A H interstitial defect in IrP3O9 (P-6c2) was studied in the study of a defect (r2SCAN+rVV10, against HSE06's band edges), where its defect formation energy for a midgap Fermi level, minimized over the allowed atomic chemical potentials equals 1.72 eV.

A (11-20)-oriented surface of Hf5NiSb3 (P6_3/mcm) (non-spin-polarized) was studied in r2SCAN meta-GGA, where its E_surf equals 1.4 J m-2.

NiRhO3 (R3c) was studied in r2SCAN meta-GGA, where its energetic preference for ferromagnetism over the lowest-lying alternative ordering equals 51 meV per magnetic atom.

A H interstitial defect in Ni2Zn3Si (Fd-3m) was studied in r2SCAN meta-GGA, where its binding energy for single-H insertion equals -0.57 eV, its ΔV on adding one H atom equals 4.5 Å^3 and its H-induced change in net cell magnetic moment (one atom added) equals 0.00 Bohr magnetons.